1. FeEu₂C₄ (Ibam): PBE+U magnetic moment per atom 1.82 μB/atom
2. Ca₂OsCuO₆ (Fm-3m): DFT (PBE) magnetic moment per atom 0.26 μB/atom
3. VWHf₂O₈ (Cmmm), (100) biaxial strain, ε = -1%: DFT (PBEsol) magnetic moment per atom 0.25 μB/atom
4. CoGa (Pm-3m), on the lattice of CoFe: DFT (r2SCAN) magnetic moment per atom 0.10 μB/atom
5. SnAlMn (P4/nmm): DFT (PBE) magnetic moment per atom 0.72 μB/atom
6. Mo₂NbVO₁₀ (P4mm), sheared by +1.2% between the [001] and [100] axes: DFT (PBE) magnetic moment per atom 0.01 μB/atom
7. TiTa2NbCo8 (R3m), +1.6% uniaxial strain along [0001], other dimensions held: DFT (PBEsol) magnetic moment per atom 0.16 μB/atom
8. cobalt aluminide (R-3m), ferromagnetic (11-20) planes stacked antiferromagnetically: DFT (LDA) magnetic moment per atom 0.00 μB/atom
9. FeGe2 (Fmmm), +4.5% shear strain between [100] and [001]: DFT (PBE) magnetic moment per atom 0.00 μB/atom
10. VMn₂BiO₇ (Cm), (001) biaxial strain, ε = +2%: DFT (PBE) magnetic moment per atom 0.73 μB/atom
11. NiCo₂Li₃O₆ (C2/m), (001) biaxial strain, ε = +0.8%: DFT (PBEsol) magnetic moment per atom 0.08 μB/atom
12. PtRhCu₂ (P3m1): optB88-vdW magnetic moment per atom 0.10 μB/atom